[SevenNet-l3i5 (machine-learned potential)] In5Ga2As2Sb5 (R3m, No. 160), neutral In vacancy (VIn) (site 4 of 5), 42-atom simulation cell, with respect to the elemental phases: formation energy = 1.08 eV
[r2SCAN] Au5SiSb (P4/mmm, No. 123), neutral Sb self-interstitial (Sb_i), 28-atom simulation cell, with respect to the elemental phases (remark: doubtful): formation energy = 2.63 eV
[PBEsol] Cs5Nb2S4Br9 (Immm), neutral Nb interstitial, 40-atom cell, from the pure elements: formation energy = 0.53 eV
[r2SCAN] TaNb5As3P3 (Imm2, No. 44), neutral antisite P on the As sublattice (PAs) (site 3 of 3), 48-atom simulation cell, with respect to the elemental phases: formation energy = -0.60 eV
[r2SCAN] La5B2N4O2 (P-1, No. 2), neutral B vacancy (VB), 26-atom simulation cell, with respect to the elemental phases: formation energy = 3.03 eV
[PBEsol] La6TaO12 (R-3, No. 148), neutral H interstitial (H_i), 38-atom simulation cell, with respect to the elemental phases: formation energy = -2.05 eV
[r2SCAN+SOC] ScPdAuAg (I-4m2, No. 119), neutral Pd vacancy (VPd), 32-atom simulation cell, with respect to the elemental phases (remark: doubtful: it includes the strain energy of another functional's geometry): formation energy = 1.85 eV
[SevenNet-0 (machine-learned potential)] Hf3Zr2S9Se (P3m1, No. 156), neutral S vacancy (VS) (site 2 of 9), 45-atom simulation cell, with respect to the elemental phases (remark: doubtful: it includes the strain energy of another functional's geometry): formation energy = 2.42 eV
[MS0] La8Ir3RhAu3 (R-3m, No. 166), neutral La vacancy (VLa) (6-fold site), 30-atom simulation cell, with respect to the elemental phases (remark: doubtful: it includes the strain energy of another functional's geometry): formation energy = 3.49 eV
[MS1] Zr6SnBi2 (P31m), neutral Bi-on-Zr antisite (4-fold site), 27-atom cell, from the pure elements (remark: doubtful: it includes the strain energy of another functional's geometry): formation energy = 2.11 eV
[PBEsol] Al3NP2 (P3m1, No. 156), neutral P vacancy (VP) (site 1 of 4), 48-atom simulation cell, with respect to the elemental phases: formation energy = 2.52 eV
[LDA] Hf3SnSe8 (P2/m, No. 10), neutral antisite Sn on the Se sublattice (SnSe) (site 2 of 3), 24-atom simulation cell, with respect to the elemental phases (remark: doubtful: it includes the strain energy of another functional's geometry): formation energy = 0.97 eV
[optB86b-vdW] ordered Ga0.25Al0.75N (I-42m, No. 121), neutral Al vacancy (VAl) (site 1 of 2), 40-atom simulation cell, with respect to the elemental phases (remark: doubtful: it includes the strain energy of another functional's geometry): formation energy = 9.47 eV
[PBEsol] SrRuCoO6 (P312, No. 149), neutral H interstitial (H_i), 27-atom simulation cell, with respect to the elemental phases: formation energy = -1.12 eV
[PET-OMat-S (machine-learned potential)] W2Al5 (P4/mbm), neutral W vacancy, 42-atom cell, W-rich: formation energy = 1.12 eV
[HSE06] NbSnPtS6 (P3m1), neutral Sn interstitial, 36-atom cell, from the pure elements (remark: doubtful: it includes the strain energy of another functional's geometry): formation energy = 0.53 eV
[PBEsol] Sr2AuGe3 (Fmmm), neutral Au vacancy, 24-atom cell, from the pure elements: formation energy = 1.31 eV
[PBEsol] HfAt4 (P-1), neutral At vacancy (2-fold site), 30-atom cell, Hf-rich (remark: doubtful: it includes the strain energy of another functional's geometry): formation energy = 1.70 eV
[HSE06] NbNi2Te2Se (P-1, No. 2), neutral antisite Se on the Nb sublattice (SeNb), 36-atom simulation cell, with respect to the elemental phases (remark: doubtful: it includes the strain energy of another functional's geometry): formation energy = 3.42 eV
[PBEsol] MgZn3SeTe3 (Pmm2, No. 25), neutral antisite Zn on the Mg sublattice (ZnMg), 32-atom simulation cell, with respect to the elemental phases: formation energy = 0.99 eV
[rev-vdW-DF2] TaSn3S2Se6 (P3m1), neutral S vacancy (next to 3 Ta), 36-atom cell, from the pure elements (remark: doubtful: it includes the strain energy of another functional's geometry): formation energy = 3.06 eV
[SevenNet-0 (machine-learned potential)] SmCoSb2 (P4/nmm, No. 129), neutral Co vacancy (VCo), 32-atom simulation cell, with respect to the elemental phases: formation energy = -0.07 eV
[r2SCAN+D3(BJ)-ATM] ordered Sc0.2Al0.8N (I-4m2, No. 119), neutral Al vacancy (VAl) (site 1 of 2), 50-atom simulation cell, with respect to the elemental phases (remark: doubtful: it includes the strain energy of another functional's geometry): formation energy = 9.34 eV
[LDA] La2NbO5 (I4/m, No. 87), neutral F interstitial (F_i), 32-atom simulation cell, with respect to the elemental phases (remark: doubtful: it includes the strain energy of another functional's geometry): formation energy = -2.08 eV
[SCAN+rVV10] Pb4SnS3Se2 (Imm2, No. 44), neutral antisite Sn on the S sublattice (SnS) (site 3 of 3), 30-atom simulation cell, with respect to the elemental phases (remark: doubtful: it includes the strain energy of another functional's geometry): formation energy = 2.68 eV
[r2SCAN] ScIn6GaN8 (Pm), neutral N vacancy (site 7 of 8), 32-atom cell, from the pure elements (remark: doubtful: it includes the strain energy of another functional's geometry): formation energy = 2.53 eV
[r2SCAN+D3(BJ)] hafnium diantimonide (P4/nmm, No. 129), neutral antisite Sb on the Hf sublattice (SbHf), Sb-rich case, periodic cell with 24 atoms: formation energy = 1.30 eV
[r2SCAN] Mg2Zn4SSe5 (P3m1, No. 156), neutral Mg vacancy (VMg) (site 1 of 2), 48-atom simulation cell, with respect to the elemental phases: formation energy = 5.22 eV
[PBEsol] Ge2Si5C5Sn2 (R3m, No. 160), neutral Cu interstitial (Cu_i), 42-atom simulation cell, with respect to the elemental phases: formation energy = 1.00 eV
[r2SCAN] CaZnAsH (R-3m), neutral H vacancy, 56-atom cell, from the pure elements: formation energy = 1.08 eV
[PBEsol] Cd6S2SeTe3 (P3m1, No. 156), neutral antisite Se on the Te sublattice (SeTe) (site 1 of 3), 36-atom simulation cell, with respect to the elemental phases: formation energy = -0.48 eV
[optB88-vdW] InAlB2P4 (Pmm2, No. 25), neutral antisite Al on the P sublattice (AlP) (site 2 of 3), 32-atom simulation cell, with respect to the elemental phases (remark: doubtful: it includes the strain energy of another functional's geometry): formation energy = 1.12 eV